Computed values

At the a model fitted to full electron-phonon transport (PBEsol, on bands fitted to HSE06's) level, chalcopyrite copper gallium disulfide (carriers: both) shows a best power factor with electrons, as a mean over directions, by a model fitted to full matrix elements of 9.2 μW/(cm K²).

According to a model fitted to full electron-phonon transport (PBEsol, on bands fitted to HSE06's, with spin-orbit coupling), Th3As4 (space group I-43d) (carriers: electrons) has a best power factor with electrons, as a mean over directions, by a model fitted to full matrix elements of 29 μW/(cm K²).

At the a model fitted to full electron-phonon transport (PBEsol, on bands fitted to HSE06's) level, ScGa3O6 (space group R3) (carriers: electrons) shows a best power factor with electrons, as a mean over directions, by a model fitted to full matrix elements of 5.6 μW/(cm K²).

At the a model fitted to full electron-phonon transport (PBEsol, on bands fitted to HSE06's) level, SrCaO2 (space group P4/mmm) shows a best power factor with electrons, as a mean over directions, by a model fitted to full matrix elements of 5.8 μW/(cm K²).

According to a model fitted to full electron-phonon transport (PBEsol, on bands fitted to HSE06's), PdO2 (space group P-3m1) (carriers: electrons) has a best power factor with electrons, as a mean over directions, by a model fitted to full matrix elements of 47 μW/(cm K²).

According to a model fitted to full electron-phonon transport (PBEsol, on bands fitted to HSE06's), GaMg<sub>2</sub>BiO<sub>6</sub> (space group R3) (carriers: electrons) has a best power factor with electrons, as a mean over directions, by a model fitted to full matrix elements of 4.7 μW/(cm K²).

According to a model fitted to full electron-phonon transport (PBEsol, on bands fitted to HSE06's), Cu2GaAlSe4 (space group I-4) (carriers: electrons) has a best power factor with electrons, as a mean over directions, by a model fitted to full matrix elements of 11 μW/(cm K²).

According to a model fitted to full electron-phonon transport (PBEsol, on bands fitted to HSE06's), delafossite AgScO2 (space group R-3m) (carriers: electrons) has a best power factor with electrons, as a mean over directions, by a model fitted to full matrix elements of 6.4 μW/(cm K²).

According to a model fitted to full electron-phonon transport (PBEsol, on bands fitted to HSE06's), Zn2BeSe3 (space group Cmc21) (carriers: electrons) has a best power factor with electrons, as a mean over directions, by a model fitted to full matrix elements of 5.8 μW/(cm K²).

At the a model fitted to full electron-phonon transport (PBEsol, on bands fitted to HSE06's) level, BeTe (space group F-43m) (carriers: both) shows a best power factor with electrons, as a mean over directions, by a model fitted to full matrix elements of 40 μW/(cm K²).

At the a model fitted to full electron-phonon transport (PBEsol, on bands fitted to HSE06's) level, gallium(II) oxide (space group Pbca) (carriers: electrons) shows a best power factor with electrons, as a mean over directions, by a model fitted to full matrix elements of 4.2 μW/(cm K²).

At the a model fitted to full electron-phonon transport (PBEsol, on bands fitted to HSE06's) level, SnSr<sub>4</sub>O<sub>6</sub> (space group R-3c) shows a best power factor with electrons, as a mean over directions, by a model fitted to full matrix elements of 2.0 μW/(cm K²).